TiPBr [P3m1, #156], atomically thin sheet, 2 layers | PET-OMat-S+D3(BJ) (machine-learned potential) | cleaving energy: 0.50 J m-2
ordered Hf0.5Zr0.5O2 [I41/a, #88], neutral vacancy on the Hf sublattice, 24-atom cell | LDA (remark: doubtful: the cell isn't fully relaxed) | theoretical largest spacing between adjacent energy levels near the Fermi level: 3.441 eV | theoretical gap between the highest occupied and lowest unoccupied levels: 0.000 eV
KRbSn2O3 [R-3m, #166], In substituting for Sn, 1 in 8 | PBEsol | energy of substitution: 1.17 eV
SnMoSSe3 [Cm, #8], atomically thin sheet, 2 layers | PBE+D3(BJ) | ⟨d_NN⟩: 2.525 angstrom | thickness d from the bottommost to the topmost atom: 9.411 angstrom | mean interlayer spacing ⟨d⟩: 6.012 angstrom
ordered Sn0.5Si0.5O2 [C2221, #20], (110) slab, 10.2 Å film | PBEsol | E_surf: 0.46 J m-2
Al3As2Sb [I-4m2, #119], Sn substituting for Sb, 1 in 5 | PBE | energy of substitution: 1.35 eV
Hf2TiN3 [Immm, #71] | r2SCAN (remark: doubtful: it includes the strain energy of another functional's geometry) | enthalpy of formation: -1.97 eV atom⁻¹
Ga2AlP3 [P3m1], (11-20) surface, 5.8 Å film | HSE06@PBE | valence band maximum below the vacuum level: 6.00 eV
Li6PtPb2 [P-62m, #189] | PBE (remark: doubtful) | electronic density of states near the Fermi level (within about 0.4 eV): 0.256 states/eV per atom
LiAuSn2 [P-3m1, #164] | PET-OMAD-S (machine-learned potential) | lowest Γ-point phonon frequency excluding acoustic modes (imaginary reported as negative): 100.2 cm⁻¹
Ge3CSi12 [I-4m2] | PBEsol | enthalpy of formation: 0.13 eV atom⁻¹
InGaAl2N4 [P-42m, #111], neutral vacancy on the In sublattice, 32-atom cell | HSE06@PBE (remark: doubtful) | theoretical largest spacing between adjacent energy levels near the Fermi level: 1.012 eV
ordered Mg0.5Zn0.5O [P3m1, #156], Cu substituting for Mg, 1 in 9 | r2SCAN | lattice parameter a: 3.261 angstrom | c lattice constant: 5.124 angstrom | ⟨d⟩ from the doped site to its 4 NNs: 1.981 angstrom | ΔV_atom/V_atom: -0.071 %
Co2NiSi6 [I4/mmm], (100) surface, 7.6 Å film | PBE | E_surf: 1.58 J m-2
Sc4GeTe7 [P-3m1, #164], I substituting for Te (site 4 of 4), 1 in 21 | LDA (remark: doubtful: the moment doesn't fit the electron count, so bands are partly filled on this k-mesh) | theoretical largest spacing between adjacent energy levels near the Fermi level: 0.407 eV | theoretical gap between the highest occupied and lowest unoccupied levels: 0.000 eV
Mo4W2CoIr [Pm, #6] | PET-OMat-S (machine-learned potential) | volume per atom: 15.2 Å³/atom
BiSeCl [Pnma, #62], (001) slab, 11.2 Å film | PBE+D4 | E_vac − E_CBM: 4.21 eV
Ti2GeSi3 [C2], (100) surface, 6.4 Å film | PBE | ⟨d_NN⟩: 2.558 angstrom | slab thickness between the outermost nuclei: 4.527 angstrom | shortest interatomic contact: 2.519 angstrom
GaSb [P4/mmm, #123], (110) slab, 5.8 Å film | PBE | ⟨d_NN⟩: 2.809 angstrom | slab thickness between the outermost nuclei: 3.808 angstrom | shortest interatomic contact: 2.800 angstrom
ordered Hf0.75Zr0.25O2 [Pmm2, #25], N substituting for O (site 2 of 6), 6.25% N | vdW-DF | total magnetization of the cell: 1 μB | maximum local spin moment: 0.620 μB
rocksalt LiCl [Fm-3m, #225], (110) slab, 3.6 Å film | PBEsol | valence band maximum below the vacuum level: 6.99 eV
AlB2-type ZrB2, Cl substituting for B, 1 in 16 | SevenNet-0 (machine-learned potential) | energy of substitution: 4.32 eV
InCr2FeO4Cl4, atomically thin sheet | r2SCAN (remark: not the ground state) | theoretical electronic band gap: 0.56 eV
Cu2ZnO4 [Fddd, #70] | PBE | lattice parameter a: 7.734 angstrom | b lattice parameter: 7.735 angstrom | c lattice constant: 10.85 angstrom